Calculated properties

Q: What does GW (G0W0 from r²SCAN) give for MgMoN$_2$ (P6$_3$/mmc, #194)?
A: The computed energy band gap is 1.29 eV.

Task: estimate the r²SCAN result for VRh$_2$Pt$_3$ (Fddd, #70).
Answer: abs(m$_{spin}$) on V (SOC) 1.12 Bohr magnetons, abs(m$_{spin}$) on Rh (SOC) 0.27 Bohr magnetons, abs(m$_{spin}$) on Pt (SOC) 0.12 Bohr magnetons and net spin moment μ$_S$ from a spin-orbit calculation 0.37 μB per formula unit